PBEsol ΔSCF on r2SCAN+rVV10 geometries run on bare Ta(110), surface Ta atom (bonded to 10 Ta, and to 2 Cl and Mo of the adsorbate; 0.1 Å above the adsorbate-free surface's top heavy atom; one of 2 alike) beside intact adsorbed MoCl5, coverage 0.81 per nm² (remark: its lab check passed, but had no case like this; at best metastable, as a reacted form is lower) finished: binding energy of the Ta 4f7/2 photoemission line (zero at the Fermi level, calibrated using one measured line) = 22.28 eV, EB(Ta 4f7/2) − EB(substrate Ta 4f7/2) = 0.71 eV